With DFT (r2SCAN), we obtain for Sr2Pd3Zn (space group P63/mmc) a permittivity at 633 nm (ε1) of -3.8 and a permittivity at 633 nm (ε2) of 16.
Calculations on Ba4Au3Br (space group Cmmm) with DFT (r2SCAN) yield a permittivity at 633 nm (ε1) of -5.0 and a permittivity at 633 nm (ε2) of 2.2.
Calculations on tetragonal GeRh<sub>5</sub>Sn (space group P4/mmm) with DFT (r2SCAN) yield a permittivity at 633 nm (ε1) of -6.2 and a permittivity at 633 nm (ε2) of 22.
With DFT (r2SCAN), we obtain for Zr4NS (space group I41md) a permittivity at 633 nm (ε1) of 3.6 and a permittivity at 633 nm (ε2) of 20.
With DFT (r2SCAN), we obtain for tetragonal CaY<sub>3</sub>Zn<sub>2</sub> (space group P4/mmm) a permittivity at 633 nm (ε1) of -4.4 and a permittivity at 633 nm (ε2) of 15.
Calculations on tetragonal Au<sub>4</sub>CaHf (space group P4/mmm) with DFT (r2SCAN) yield a permittivity at 633 nm (ε1) of -1.5 and a permittivity at 633 nm (ε2) of 13.
With DFT (r2SCAN), we obtain for tetragonal CrIr<sub>2</sub>Zn<sub>2</sub> (space group I4/mmm) a permittivity at 633 nm (ε1) of 17 and a permittivity at 633 nm (ε2) of 40.
With DFT (r2SCAN), we obtain for BaGa2AlGe (space group Imm2) a permittivity at 633 nm (ε1) of 2.7 and a permittivity at 633 nm (ε2) of 29.